Computed values

compound & case & functional & remark & result \\
\hline
surface reaction BH2Cl_ads → BH2_ads + Cl_ads on single-crystal Rh(111) & - & rev-vdW-DF2 & not checked against measurements & reaction energy with each species adsorbed separately -0.38 eV \\
the reaction SiH2OH* → SiH2* + OH* on Ru(0001) & - & RPBE//rev-vdW-DF2 & not checked against measurements; a bond is so stretched that an adsorbate may be little more than its pieces & reaction energy with each species adsorbed separately 0.88 eV \\
step in which adsorbed CH3CH2OH and adsorbed F react to give adsorbed CH3CH2O and adsorbed HF on Mo(110) & - & r2SCAN+rVV10//rev-vdW-DF2 & not checked against measurements & reaction energy with each species adsorbed separately 0.16 eV \\
the reaction Ti(HI)(NH)I* → Ti(NH)I* + HI* on N/Ti-terminated TiN(100) & - & optB88-vdW//rev-vdW-DF2 & this method puts whole depositions too far uphill & reaction energy with each species adsorbed separately 0.28 eV \\
the reaction SiH3Cl* → SiH2Cl* + H* on Si-terminated NbSi2(10-12) & - & rev-vdW-DF2 & not checked against measurements & reaction energy with each species adsorbed separately -0.48 eV \\
the reaction CHCHO* → HCO* + CH* on Cu(111) & - & rev-vdW-DF2 & not checked against measurements & reaction energy with each species adsorbed separately 1.79 eV \\
otherwise clean (001) surface of Si0.5Ge0.5, 2×1 reconstructed & reaction H* + H* → H2(g) (recombinative desorption) at neighbouring atoms of two dimers in one row (Si-H and Si-H), 2.46 nm² supercell & rev-vdW-DF2//r2SCAN+rVV10 & not checked against measurements; one random arrangement of the alloy & net reaction energy to the desorbed, separated products 1.57 eV; surface reaction energy excluding product desorption 1.51 eV; desorption energy of the volatile product 0.06 eV \\
decomposition of adsorbed SiIN(C(CH3)(NCH3))(CH3) to adsorbed SiN(C(CH3)(NCH3))(CH3) and an adsorbed iodine atom on the silicon-terminated (111) surface of CoSi2 & - & rev-vdW-DF2 & not checked against measurements & reaction energy with each species adsorbed separately -0.40 eV \\